DFT results

Q: What does RPBE on r²SCAN geometries give for the recoil ejection of H from the surface of silicon (100) (clean p(2×2) asymmetric-dimer starting surface, HBr uptake 6.8 nm⁻²) (PKA: H with 1 H–Si bond to the surface, depth from topmost atom: 1.61 Å, direction: outward normal, cell: 1.18 nm², temperature: 0 K) (remark: the same calculation in r2SCAN missed its lab check on differences between elements' cohesive energies)?
A: The energy required to fully detach neutral H without re-optimisation of any atomic positions is 3.41 eV.

Task: estimate the r2SCAN result for the recoil ejection of OSiF3 from the surface of α-cristobalite SiO2(101) with 4.9 F per nm², then modified (O replaced by 2 F: 3.7 per nm²) (surface-normal impulse toward the vacuum on all of OSiF3, linked to the slab by 1 O–Si bond, its O located 2.54 Å below the uppermost atom, 1.63 nm² cell at 0 K) (remark: not checked against measurements).
Answer: frozen-fragment dissociation energy for loss of neutral OSiF3 6.45 eV

Q: What does r2SCAN give for the recoil ejection of F from the surface of initially bare Mo(110), then modified (added F: 1.2 per nm²) (kick along the outward normal to the F atom, which has 3 F-Mo bonds to the surface and is outermost, 0.84 nm² cell at 0 K) (remark: this method missed its lab check on differences between elements' cohesive energies)?
A: The energy required to fully detach neutral F without re-optimisation of any atomic positions is 5.21 eV.

Q: What does RPBE on r²SCAN geometries give for the recoil ejection of HfF5 from the surface of rearranged form of fluorinated monoclinic HfO2(-111), with F, then modified (O replaced by 2 F: 1.5 per nm²) (outward-normal kick to the whole HfF5 group incl. shared ligands, 2 Hf-O, 1 Hf-F and 5 F-Hf bonds to the surface, Hf 3.77 Å below the highest atom, 1.31 nm² cell, 0 K) (remark: not checked against measurements)?
A: The frozen-fragment dissociation energy for loss of neutral HfF5 is 11.76 eV.

Q: What does r²SCAN+rVV10 on r²SCAN geometries give for the recoil ejection of Ge from the surface of clean Si0.5Ge0.5(100) with the p(2×2) buckled-dimer reconstruction (primary knock-on atom Ge, 0.05 Å deeper than the outermost atom, 3 Ge–Si bonds to the slab, directed along the normal toward vacuum, 1.22 nm² cell, 0 K) (remark: not checked against measurements)?
A: The energy required to fully detach neutral Ge without re-optimisation of any atomic positions is 5.97 eV.

Q: What does HSE06 on r²SCAN geometries give for the recoil ejection of F from the surface of initially bare amorphous InGaZnO4, then with 6.0 HF per nm² added (outward kick perpendicular to the surface on the F atom (1 F-Zn plus 1 F-In surface bonds, 0.38 Å below the top atom), 1.16 nm² supercell at 0 K) (remark: not checked against measurements; a learned potential made the glass)?
A: The energy required to fully detach neutral F without re-optimisation of any atomic positions is 5.58 eV.

Task: estimate the HSE06 on r²SCAN geometries result for the recoil ejection of F from the surface of fluorinated wurtzite ZnO(0001), with 5.6 bridging F per nm² (primary knock-on atom F, 0.01 Å deeper than the outermost atom, 3 F–Zn bonds to the slab, directed along the normal toward vacuum, 1.08 nm² cell, 0 K) (remark: not checked against measurements; not converged with the k-mesh).
Answer: energy required to fully detach neutral F without re-optimisation of any atomic positions 5.34 eV